A Zn atom (neighbours O at 1.84, 1.85 and 1.96 Å; nearest metal In at 3.03 Å; 2.2 Å from the defect) at an O vacancy (charge +2; the missing O was bonded to 1 Ga and 3 Zn; nearest metals Zn at 2.2 Å, Ga at 2.2 Å, Zn at 2.2 Å, Zn at 2.6 Å and Ga at 3.2 Å) in amorphous mixed oxide of indium, gallium and zinc in the atomic proportions 2:1:3 was studied in r2SCAN meta-GGA (remark: such values missed their lab check; a learned potential made the glass; includes a lasting rearrangement of the glass), where its ⁶⁷Zn C_Q equals 58.3 MHz and its electric-field-gradient (EFG) asymmetry η equals 0.41.
Within HSE06 on r2SCAN geometries, a Zn atom (bonded to 4 O at 1.94 to 2.06 Å) (the higher in coupling of 2 such) in amorphous Ga-Zn oxide (Ga:Zn = 1:5) (defect-free, quenched sample 4) (remark: such values missed their lab check; a learned potential made the glass; the sign means little, as η is near 1) is found to have a ⁶⁷Zn C_Q of -17.6 MHz.